HSE06 gives N on O's site next to Y on Ge's site in α-quartz GeO2 (P3121) (charge +1, spin 1/2, about C1 symmetry, nucleus: Ge with 4 O at 1.70 to 1.84 Å, 2.73 Å from the atom with the most spin) (remark: a lower, rearranged state exists; the isotropic part lacks core polarization) a ⁷³Ge isotropic HF parameter a of 5.50 MHz and an anisotropic ⁷³Ge hyperfine coupling constant b (A∥ = a + 2b) of -0.24 MHz.
HSE06 predicts that the (As(Ge)–Vac(Ge)) defect complex in diamond-cubic germanium (at the measured lattice, charge 0, spin 1/2, about Cs symmetry, nucleus: Ge with 4 Ge at 2.44 to 2.47 Å, 4.19 Å from the atom with the most spin, mean of 2 alike) (remark: probably depends on the cell's size; sensitive to the k-mesh; rough, as it's sensitive to the k-mesh; the isotropic part lacks core polarization) has a ⁷³Ge isotropic HF parameter a of -6.64 MHz and an anisotropic ⁷³Ge hyperfine coupling constant b (A∥ = a + 2b) of -2.46 MHz.